DFT results

formula & symmetry & case & expt. & method & remark & surface energy σ [J m-2] \\
\hline
CrB4 (chromium tetraboride) & Immm & (110) face, 9.7 Å thick layer & - & r²SCAN & doubtful: it includes the strain energy of another functional's geometry & 2.4 \\
YGa2 & P6/mmm & (11-20) surface, 12.7 Å film & - & optB88-vdW & doubtful: it includes the strain energy of another functional's geometry & 1.3 \\
anatase IrO2 & I41/amd & (001) surface, 7.2 Å film & - & GGA-PBEsol & - & 1.5 \\
HfZrN2 & P-6m2 & (11-20) surface, 9.4 Å film & - & r²SCAN & - & 2.6 \\
fcc ruthenium (111) & - & 11.0 Å thick layer & - & LDA & doubtful: it includes the strain energy of another functional's geometry & 2.9 \\
Fe (iron) & Im-3m & (001) face, 13.8 Å thick layer & Fe (Im-3m): mean surface energy = 2.1 J/m² (generally measured just below the melting point) & WC & doubtful: it includes the strain energy of another functional's geometry & 3.1 \\
CsSrCl3 (cesium strontium chloride) & Cmcm & (110) face, 4.1 Å thick layer & - & MACE-MPA-0 (machine-learned potential) & - & 0.3 \\
PdNiSi2 (palladium nickel silicide) & Pmn21 & (100) face, 3.4 Å thick layer & - & GGA-PBE & - & 1.4 \\
PtZnSn2 & P-3m1 & (10-10) surface, 15.2 Å film & - & GGA-PBE & - & 0.6 \\
CsCl-type thallium iodide (110) & - & 14.9 Å thick layer & - & WC & doubtful: it includes the strain energy of another functional's geometry & 0.1 \\
NiAs-type PtSb & P63/mmc & (11-20) surface, 8.5 Å film & - & GGA-PBE & - & 0.6 \\
CdHgSSe (11-20) & P3m1 & 8.6 Å thick layer & - & GGA-PBE & - & 0.2 \\
CuInSeS (010) & Cc & 4.0 Å thick layer & - & PET-OMat-S (machine-learned potential) & - & 0.3 \\
Ga2Al3 intermetallic & C2/m & (010) face, 5.9 Å thick layer & - & GGA-PBE & - & 0.7 \\
MgO (magnesium oxide) & F-43m & (110) face, 9.6 Å thick layer & MgO (Fm-3m): mean surface energy = 1 J/m² (298 K, in vacuum) & r²SCAN+rVV10 & doubtful: it includes the strain energy of another functional's geometry & 1.7 \\
Ga3Al2NP4 (11-20) & R3m & 5.6 Å thick layer & - & GGA-PBE & doubtful: it includes the strain energy of another functional's geometry & 0.7 \\
Ga2AlAs3 (gallium aluminum arsenide) & Imm2 & (010) face, 6.0 Å thick layer & - & optB88-vdW & doubtful: it includes the strain energy of another functional's geometry & 0.8 \\
In3GaTe4 & I-42m & (100) surface, 8.2 Å film & - & r²SCAN & doubtful: it includes the strain energy of another functional's geometry & 0.1 \\
CoPt2Ni2 intermetallic & Imm2 & (010) face, 5.4 Å thick layer & - & PET-OMat-S (machine-learned potential) & - & 2.2 \\
Al4GeO8 & C2/m & (001) surface, 15.1 Å film & - & MACE-MPA-0 (machine-learned potential) & - & 1.3 \\
SnSiO4 (100) & Pmn21 & 8.9 Å thick layer & - & r²SCAN & doubtful: it includes the strain energy of another functional's geometry & 1.5 \\
YScInN3 (yttrium scandium indium nitride) & I4mm & (110) face, 4.7 Å thick layer & - & GGA-PBEsol & - & 1.0 \\
AlBN2 & P3m1 & (11-20) surface, 5.7 Å film & - & GGA-PBE & - & 0.6 \\
WMo2CrN4 (tungsten molybdenum chromium nitride) & P-3m1 & (11-20) face, 7.0 Å thick layer & - & GGA-PBE & doubtful: it includes the strain energy of another functional's geometry & 2.3 \\
CrS2 & I-42d & (110) surface, 7.2 Å film & - & LDA & doubtful: the cells may differ in a second way, such as a distortion that only some of them made, so their differences needn't come from the stated change & 0.0 \\
LiInTe2 (lithium indium telluride) & P3m1 & (11-20) face, 9.2 Å thick layer & - & PBE+D3(BJ) & doubtful: it includes the strain energy of another functional's geometry & 0.4 \\
GaAlP2 & P3m1 & (11-20) surface, 5.7 Å film & - & SCAN & doubtful: it includes the strain energy of another functional's geometry & 1.0 \\
WMo2Si6 (tungsten molybdenum silicide) & C222 & (001) face, 19.7 Å thick layer & - & PET-OMAD-S (machine-learned potential) & - & 1.8 \\
CaC2-type lutetium dicarbide (100) & I4/mmm & 3.5 Å thick layer & - & GGA-PBEsol & - & 1.2 \\
Cu3Au-type PdAu3 (111) & - & 9.5 Å thick layer & - & EAM (force field) & - & 1.1 \\
GeSiO4 & Cmmm & (010) surface, 6.1 Å film & - & r²SCAN & - & 1.0 \\
In3PAsSb (010) & Cm & 8.7 Å thick layer & - & PBEsol+D3 & doubtful: it includes the strain energy of another functional's geometry & 0.7 \\